Computed values

With DFT-HSE06, we obtain for ordered LaIn₀.₅Al₀.₅O₃ (P2₁/c, no. 14) a computed least direct gap of 5.98 eV, a computed band gap with spin-orbit coupling of 5.73 eV, a density of 6.88 g/cm³ and an energy above competing phases of 39 meV/atom.
Calculations on Ta3Au2N2 (P63/mmc) with DFT-r2SCAN yield a density of 16.64 g/cm³, an energy above competing phases of 159 meV/atom, a cohesive energy of 6.43 eV/atom and a states at Fermi level of 0.48 per eV per atom.
Calculations on the (011) face of KLaSiO₄ (P2₁/c, no. 14) with DFT-r2SCAN (remark: on (011), next to K, La and O) yield a barrier to splitting gaseous H2 in r2SCAN of 0.34 eV, a barrier to splitting adsorbed H2 in r2SCAN of 0.44 eV and a transition-state energy for splitting H2 in r2SCAN of 0.34 eV.
Calculations on a neutral Te vacancy in Tm13Te20 (P2/m) with r²SCAN+rVV10 (remark: 4f moments left out) yield a change of the net moment by a vacancy of 0.00 μB.
Calculations on Ta₂PtS₆ (P3̄m1, no. 164) with DFT-r2SCAN (remark: the magnetic order is undecided) yield a magnetic moment of 0.16 μB per atom.
With DFT-r2SCAN, we obtain for La3SnN (R-3m) (remark: the magnetic order is undecided) a largest atomic moment of 0.06 μB, a magnetisation of 0.04 T and a size of the spin polarisation at Fermi level of 3 %.
Calculations on copper aluminum sulfide (P4̄m2, no. 115) with DFT-HSE06 yield a computed least direct gap of 2.82 eV. In the lab, CuAlS2 (chalcopyrite, I-42d) shows a band gap of 3.5 eV (direct).
With DFT-r2SCAN, we obtain for Li₁₇Zn₁₅N₁₆ (Cmm2, no. 35) a volume of 9.6 Å³ per atom.
Calculations on interstitial H in BaNb2O6 (P-3) with derived from HSE06, and from the study of a defect (r²SCAN, against HSE06's band edges, with one trapped carrier's self-interaction removed), and from the study of a defect (r²SCAN, against HSE06's band edges) yield a formation energy of H⁺ at hydrogen's donor level of 1.52 eV.
With DFT-r2SCAN, we obtain for the (101̄1) face of BaNi₂P₄ (P6₂22, no. 180) (nonmagnetic calculation) a surface energy of 0.74 J/m².
Calculations on a neutral barium vacancy (V_Ba) in BaPtAs (P6̄m2, no. 187) (barium-rich environment) with DFT-r2SCAN yield a formation energy of 4.40 eV.
With r²SCAN+rVV10, we obtain for a neutral Ag vacancy in KAgSe (P63/mmc) (Ag-rich) a formation energy of 0.22 eV.
Calculations on MgPdTeO₆ (P312, no. 149) with r²SCANh yield a computed band gap of 2.90 eV.
With r²SCAN+rVV10, we obtain for RbKCuTaSe4 (F222) a mean surface energy of the equilibrium shape of 0.28 J/m², a share of the equilibrium shape on its main form of face of 41 %, a flatness of the equilibrium shape of 1.19, an elongation of the equilibrium shape of 2.51, a sphericity of the equilibrium shape of 0.81 and a formation energy of a 5 nm particle of -1.024 eV per atom.
With DFT-HSE06, we obtain for chromium(III) arsenate (I4₁md, no. 109) a computed band gap of 2.32 eV.
With DFT-HSE06, we obtain for magnesium orthotellurate (Ia3̄, no. 206) a computed least direct gap of 4.30 eV, a density of 4.54 g/cm³ and an energy above competing phases of 29 meV/atom. As measured, Mg3TeO6 (R-3) has a density of 4.45 g/cm³ (single crystal, X-ray density, X-ray diffraction).
Calculations on Mo₃TeS₅ (Cmc2₁, no. 36) with DFT-HSE06 yield a computed band gap of 1.28 eV.
Calculations on LaHf₂NbN₄ (R3̄m, no. 166) with DFT-PBEsol yield a formation energy of -1.62 eV per atom.
With DFT-r2SCAN, we obtain for Y₆AlGe₂S₁₄ (P3, no. 143) a shear modulus of 31 GPa and a Young's modulus of 81 GPa.
Calculations on ordered PtBr₀.₅Cl₁.₅ (Cmc2₁, no. 36) with DFT-HSE06 yield a volume of 31.7 Å³ per atom.
Calculations on Na₂BiCu₄O₈ (Ibam, no. 72) with r²SCANh yield a volume of 12.1 Å³ per atom.
Calculations on ZrTaO₄ (P2₁/c, no. 14) with DFT-r2SCAN (remark: the magnetic order is undecided) yield a magnetic moment of 0.08 μB per atom.
With DFT-r2SCAN, we obtain for RbTiO₃ (P1̄, no. 2) a shear modulus of 29 GPa and a Young's modulus of 76 GPa.
With DFT-r2SCAN, we obtain for Zr5CN4 (P63/mmc) a shear modulus of 169 GPa and a Young's modulus of 414 GPa.
With DFT-r2SCAN, we obtain for Ti₁₂Mo₄N₁₅ (Fmm2, no. 42) a volume of 9.8 Å³ per atom.
Calculations on NiSc6S6 (R-3) with DFT-r2SCAN yield a shear modulus of 52 GPa and a Young's modulus of 127 GPa.
With the study of doping limits (r²SCAN, against HSE06's band edges), we obtain for ordered ZnTe₀.₂₅Se₀.₆₂₅S₀.₁₂₅ (P3m1, no. 156) a p-type doping limit above the valence-band top of -1.07 eV and a n-type doping limit below the conduction-band bottom of -0.07 eV.
With DFT-r2SCAN, we obtain for the (111) face of AgAuSe (P2₁/m, no. 11) (remark: perhaps lowered by a distortion) a surface energy of 0.30 J/m².
Calculations on a neutral Se vacancy in SrPd3Se4 (Pm-3n) (Se-rich) with DFT-r2SCAN yield a formation energy of 2.30 eV.
With DFT-r2SCAN, we obtain for CoNi2Si6 (P-3m1) a shear modulus of 90 GPa and a Young's modulus of 232 GPa.
Calculations on MnCo₂Si₂ (P3̄m1, no. 164) with DFT-r2SCAN yield a shear modulus of 88 GPa and a Young's modulus of 228 GPa.
Calculations on the (101̄) face of MnGa₆ (P2₁/m, no. 11) with DFT-r2SCAN yield a surface energy of 0.70 J/m².